amorphous InGaZnO4 of low density (5.53 g/cm³), Zn atom (neighbours O at 1.92, 1.99, 2.02 and 2.09 Å; nearest metal Ga at 2.84 Å), defect-free, quenched sample 3 by DFT-r2SCAN (remark: not checked against measurements; a learned potential made the glass) → initial-state Zn 1s binding-energy shift (relative to its element's mean in the defect-free film) -0.04 eV
Mo(N(CH$_{3}$)$_{2}$)(NH)* → Mo(NH)* + N(CH$_{3}$)$_{2}$* on the Mo/N-terminated β-Mo$_{2}$N(001) surface by harmonic transition-state theory on r2SCAN+rVV10//rev-vdW-DF2 (remark: the same calculation in rev-vdW-DF2 missed its lab check on barriers) → log10 of the forward rate constant in s⁻¹ (200 °C) -4.4, log10 of the forward rate constant in s⁻¹ (300 °C) -1.4, log10 of the forward rate constant in s⁻¹ (400 °C) 0.7
amorphous HfO$_{2}$ surface bearing 6.7 OH groups per nm², reaction O-H* + Hf(MeCp)2Me(OMe) → O-Hf(MeCp)2Me* + MeOH (Hf(MeCp)2Me(OMe) = methoxo(methyl)bis(methylcyclopentadienyl)hafnium) at a full inhibitor layer of butylphosphonic acid (bound by BuPO3H2 + OH* → PC4H10O3* + H2O; 3.3 per nm²), less one molecule per cell,, supercell area of 1.19 nm² by optB88-vdW//r2SCAN+rVV10 (remark: not checked against measurements; a product has no bond to the surface, and might desorb; one patch of a glass that a learned potential made) → reaction energy (from the separated reactants to the adsorbed products) -0.73 eV, reaction energy (from the separated reactants to the separated products) -0.10 eV
Si(100)-(2×1) surface with one NH$_{2}$ and one H per dimer (all NH$_{2}$ on the same side of the dimer row), etch step (*Si)2(*SiH)Si(NH2) + HF(g) → (*Si)2(*SiH)SiF + NH3(g) (HF replacing NH2), in-plane cell area of 1.18 nm² by r2SCAN+rVV10 → length of the new Si-F bond in the product 1.63 Å
bare (111)-oriented copper surface, ordered monolayer of the thiol C8H18S (R-SH → RS* + ½ H2, R = octyl), coverage 4.55 molecules nm⁻², 1 per surface cell by optB88-vdW on rev-vdW-DF2 geometries (remark: not checked against measurements; noisy by about 0.05 eV) → work function of the uncoated surface 5.09 eV
decomposition of adsorbed RuO$_{3}$(OH) to adsorbed RuO$_{3}$ and adsorbed OH on the Ru(10-11) surface by optB88-vdW//rev-vdW-DF2 (remark: the same calculation in rev-vdW-DF2 missed its lab check; a bond is so stretched that an adsorbate may be little more than its pieces) → activation barrier from the adsorbed reactant 0.44 eV
asymmetric 55.9° tilt grain boundary about [110], (-1 1 11)/(-7 7 5) in bcc Mo by LAK + Landauer transport (remark: the same calculation in r2SCAN missed its lab check) → specific resistance 1.06 fΩ m², mean electron reflection probability (incident from the (-1 1 11) grain) 56.2 %, mean electron reflection probability (incident from the (-7 7 5) grain) 54.6 %, Landauer conductance per area 0.5251 ×10¹⁵ S/m²
zincite (ZnO), V$_\text{Zn}$-Ga$_\text{Zn}$, charge +1, spin 1, about Cs symmetry, nucleus: O with 4 Zn at 1.96 to 1.98 Å, 3.02 Å from the atom with the most spin, mean of 2 alike by DFT-HSE06 → isotropic ¹⁷O hyperfine coupling a -1.85 MHz, axial ¹⁷O hyperfine coupling b (A∥ = a + 2b) -2.72 MHz, quadrupole coupling eQVzz/h of ¹⁷O -0.56 MHz, field-gradient asymmetry η 0.27, net spin on the atom (in its Voronoi cell) 0.029 electrons, net s spin on the atom (in its PAW sphere) 0.001 electrons
the reaction Ir(C2H4)(Cp)* → Ir(Cp)* + C2H4* on Ir(211) by harmonic transition-state theory on RPBE//rev-vdW-DF2 → log10 of the forward rate constant in s⁻¹ (200 °C) 11.0, log10 of the forward rate constant in s⁻¹ (300 °C) 11.5, log10 of the forward rate constant in s⁻¹ (400 °C) 11.8, log10 of the backward rate constant in s⁻¹ (300 °C, per site at unit coverages) 0.4
gas-phase electron-impact dissociative ionization CHCl$_{2}$Br + e⁻ → Br⁺ + CHCl$_{2}$ + 2e⁻ by r2SCAN-D4//ωB97X-D3(BJ) → thermochemical threshold energy at 0 K 14.16 eV
gaseous Al(NMe2)2, name: bis(dimethylamido)aluminium by ωB97X-D3(BJ) → zero-point energy 4.498 eV
bare C54-TiSi2(001), F atom (bonded to Mo, and to 2 Ti of the surface) of intact adsorbed MoF6, coverage 0.64 per nm² by RPBE ΔSCF on r2SCAN+rVV10 geometries (remark: not checked against measurements; the thin slab distorts; the surface is metastable, as it has a lower form; partly dissociated, with a bond stretched by over 18%; at best metastable, as a reacted form is lower; a bond of the surface opens) → core-level F 1s binding-energy shift (relative to F bonded to Mo in gaseous MoF6, after adding the adsorbate-free surface's work function) -4.05 eV
amorphous In$_{3}$GaZn$_{2}$O$_{8}$ with an amorphous Al$_{2}$O$_{3}$ overlayer, O atom (bonded to 1 Al at 1.76 Å, 1 Ga at 1.99 Å and 1 In at 2.26 Å; 2.7 Å from the defect's centre; 0.6 Å into the amorphous In3GaZn2O8 from the interface) at an O vacancy (charge 0; 2.8 Å into the amorphous In3GaZn2O8 from the interface) in a stack by r2SCAN ΔSCF on HSE06 geometries (remark: atoms' shifts narrowly missed their lab check; one small model of the interface; includes a wider rearrangement of the stack; not converged with the cell's size) → core-level O 1s binding-energy shift (relative to the same atom without the defect) -0.19 eV
GaTe/α-In$_{2}$Se$_{3}$ heterostructure (GaSe-type monolayer on polar monolayer), 1×1 on 1×1 cells, the polar layer strained to fit, the polar layer's dipole away from GaSe-type GaTe, which lies on its sixfold side by rev-vdW-DF2 (remark: not checked against measurements) → valence band edge of GaSe-type GaTe relative to the vacuum below the polar layer -4.636 eV, conduction band edge of GaSe-type GaTe relative to the vacuum below the polar layer -3.184 eV
anatase-phase TiO$_{2}$ in which 1 Al and 1 P replace Ti atoms in a cell of 8 formula units, minimum-energy configuration among those examined, symmetry P1, at zero applied stress, ideal anatase axes ordered a ≤ b by DFT-PBEsol (remark: not checked against measurements; includes local shifts around the defects) → mean polar displacement of Ti along a 0.042 Å, mean polar displacement of Ti along b 0.015 Å, mean polar displacement of Ti along c 0.010 Å
amorphous SiO$_{2}$ surface bearing 4.1 OH per square nanometer, etch step (*O)Si(OH)3 + H2O(g) → *OH + Si(OH)4(g) (H2O breaking the last Si-O back bond; once the site has reacted with 2 H2O), at the Si atom initially coordinated to four O atoms at 1.62, 1.63, 1.63 and 1.63 Å, breaking the 1.63 Å bond, 1.45 nm² supercell by HSE06-D3(BJ)//r2SCAN+rVV10 with a CCSD(T) cluster correction (remark: not checked against measurements; one patch of a glass that a learned potential made; one site of one small amorphous model; the surface is metastable, as it has a lower form) → adsorption energy before reaction (negative if bound) -0.62 eV, reaction energy (from the separated reactants to the separated products) 0.82 eV, reaction energy (from the separated reactants to the adsorbed products, before desorption) 0.07 eV, desorption energy of the gaseous product 0.75 eV